PBEsol on HSE06 geometries predicts that Li on Zn's site next to W on In's site in InGaZnO4 in P2/m (Ga and Zn ordered in rows, charge +1, spin 1/2, on the In site with 6 O at a mean 2.19 Å, about C1 symmetry, nucleus: Zn with 4 O at 1.94 to 2.06 Å, 3.51 Å from the atom with the most spin) (remark: sensitive to the k-mesh) has a ⁶⁷Zn quadrupolar coupling constant CQ of 10.5 MHz and a net spin within the atom's Voronoi cell of 0.002 electrons. DD-PBE0 on HSE06 geometries predicts that a pair made of a vacancy on the O sublattice and Li substituting for Zn (VO–LiZn) in wurtzite ZnO (charge 0, spin 1/2, about Cs symmetry, nucleus: Zn with 3 O at 1.93 to 1.94 Å, 3.27 Å from the atom with the most spin) (remark: this charge is never the stable one) has a ⁶⁷Zn quadrupolar coupling constant CQ of 42.0 MHz and a net spin within the atom's Voronoi cell of 0.177 electrons.